DFT results

According to r2SCAN+rVV10, one H2O molecule in FSG (SiOF) with 7 at.% F (modeled as Si₃₆F₈O₆₈) (at the saddle point of the hop through one cell's limiting aperture, a ring window of 11 Si and 11 O atoms, centered 1.96 Å from the closest atom of the undeformed glass, nearest contact H–O 2.30 Å) (remark: the glass is a bond-switching model) has a 7th highest harmonic eigenfrequency of the guest with the glass immobilised of 210 cm^-1 and a 8th highest harmonic eigenfrequency of the guest with the glass immobilised of 130 cm^-1.